With rev-vdW-DF2, we obtain for the Br-transfer step from adsorbed MoBr₂ to the Mo(110) surface, MoBr₂* → MoBr* + Br* (remark: the barrier may be too low, as DFT didn't follow the whole path) a d(Mo–Br) at the transition state for the bond being cleaved of 3.33 Å, an imaginary frequency of the transition state (magnitude, rigid slab) of 60 cm-1, a net adsorbate charge at the transition state from Bader analysis of -0.94 e and a zero-point energy correction to the forward activation energy of -0.01 eV.

Calculations on MoO₂(NH₃)Br₂* dissociation to MoO₂(NH₃)Br* and Br* on the Mo/N termination of β-Mo₂N(001) with rev-vdW-DF2 (remark: further bonds break past the saddle) yield a d(Mo–Br) at the transition state for the bond being cleaved of 2.92 Å, an imaginary frequency of the transition state (magnitude, rigid slab) of 46 cm-1, a net adsorbate charge at the transition state from Bader analysis of -1.49 e and a zero-point energy correction to the forward activation energy of -0.02 eV.